Compound  Space group  Functional  Result
Cu3GaCr8Se16  R3m, #160  r2SCAN  Cr 3d-band center vs. EF (occupied states) -2.21 eV; Se 4p orbital occupancy per atom 4.6; Se 4p-band center vs. EF (occupied states) -3.13 eV
BaYbMgAs2  Cmc2_1, #36  r2SCAN+rVV10  As 4s-band center vs. EF (occupied states) -10.88 eV; As 4p orbital occupancy per atom 4.5; As 4p-band center vs. EF (occupied states) -2.80 eV
Zr2V4Ge3C3  C2/c, #15  r2SCAN  Ge 4p-band center vs. EF (occupied states) -3.82 eV; C 2p orbital occupancy per atom 3.3; C 2p-band center vs. EF (occupied states) -4.22 eV
CrSnSe2  P21/m  r2SCAN+rVV10  Se 4p-band center vs. EF (occupied states) -3.12 eV
RhInSb  F-43m, #216  r2SCAN  Sb 5s-band center vs. EF (occupied states) -9.77 eV; Sb 5p orbital occupancy per atom 3.1; Sb 5p-band center vs. EF (occupied states) -3.74 eV
UMn4P2  P4_2/mnm, #136  r2SCAN  P 3p-band center vs. EF (occupied states) -4.74 eV
BaLa3S4  P6_3/mmc, #194  r2SCAN+rVV10  S 3p-band center vs. EF (occupied states) -4.40 eV
K4AgPu3Se8  R-3m  r2SCAN+rVV10  Pu 5f-band center vs. EF (occupied states) -1.43 eV; Se 4p orbital occupancy per atom 4.7; Se 4p-band center vs. EF (occupied states) -2.22 eV